AgAl (P-6m2), (11-20) surface, 10.4 Å film by PET-OMat-S (machine-learned potential) → γ_surf 0.85 J m⁻²
anti-CdCl2-type caesium oxide (11-20), 14.4 Å slab by TPSS (remark: doubtful: it includes the strain energy of another functional's geometry) → γ_surf 0.15 J m⁻²
tetragonal CuAuSn (001) (I4/mmm), 13.0 Å slab by DFT-LDA (remark: doubtful: it includes the strain energy of another functional's geometry) → γ_surf 0.93 J m⁻²
HfZrN2 (P-6m2), (11-20) surface, 7.9 Å film by GGA-PBEsol → γ_surf 2.82 J m⁻²
monoclinic NbAs2 (niobium diarsenide) (C2/m), (110) face, 9.3 Å slab by PET-MAD-S 1.6 (machine-learned potential) → γ_surf 1.43 J m⁻²
rhombohedral MgSnN2 (magnesium tin nitride) (R3m), (11-20) face, 6.8 Å slab by GGA-PBEsol → γ_surf 1.43 J m⁻²
orthorhombic CdCoF4 (010) (Cmmm), 6.9 Å slab by GGA-PBEsol → γ_surf 0.42 J m⁻²
B2 FeCo (110), 16.1 Å slab by GGA-PBE → γ_surf 2.27 J m⁻²
B2 LaHg (110), 5.5 Å slab by GGA-PBE → γ_surf 0.72 J m⁻²
hexagonal ZrMoN2 (11-20) (P-6m2), 8.8 Å slab by GGA-PBEsol → γ_surf 2.30 J m⁻²
trigonal ordered Ge2.5Si0.5C (11-20) (P3m1), 7.2 Å slab by GGA-PBEsol → γ_surf 0.70 J m⁻²
tetragonal CoNiAl2 (110) (P4/mmm), 8.0 Å slab by SevenNet-l3i5 (machine-learned potential) → γ_surf 1.57 J m⁻²
alpha-cristobalite-like CO2 (P41212), (100) surface, 6.1 Å film by GGA-PBEsol (remark: doubtful: it includes the strain energy of another functional's geometry) → γ_surf -0.40 J m⁻²
TiSiC2 (P63mc), (11-20) surface, 8.1 Å film by GGA-PBE (remark: doubtful: it includes the strain energy of another functional's geometry) → γ_surf 1.97 J m⁻²
trigonal TaMoCN (11-20) (P3m1), 8.8 Å slab by GGA-PBE → γ_surf 2.48 J m⁻²
hexagonal MnCo (11-20) (P-6m2), 4.9 Å slab by SevenNet-0 (machine-learned potential) → γ_surf 2.25 J m⁻²
rhombohedral RuCuAl4 (11-20) (R-3m), 4.1 Å slab by PET-OMat-S (machine-learned potential) → γ_surf 1.28 J m⁻²
rock-salt ZnO (Fm-3m), (110) surface, 10.7 Å film by MACE-MPA-0 (machine-learned potential) → γ_surf 1.39 J m⁻²
MoAlB MAB phase (001), 7.7 Å slab by GGA-PBE (remark: doubtful: it includes the strain energy of another functional's geometry) → γ_surf 2.75 J m⁻²
orthorhombic ordered W0.5Mo0.5 (010) (Cmmm), 9.0 Å slab by GGA-PBE → γ_surf 3.08 J m⁻²
α-CsCl (Pm-3m), (110) surface, 8.6 Å film by GGA-PBEsol → γ_surf 0.17 J m⁻²
B2 cesium iodide (110), 19.1 Å slab by RPBE+D3(BJ) (remark: doubtful: it includes the strain energy of another functional's geometry) → γ_surf 0.45 J m⁻²
orthorhombic ordered Mg0.5Zn0.5Te (110) (Pmc21), 3.9 Å slab by GGA-PBE → γ_surf 0.21 J m⁻²
rhombohedral ordered Sr0.5Ca0.5Br2 (11-20) (R-3m), 10.4 Å slab by GGA-PBE → γ_surf 0.16 J m⁻²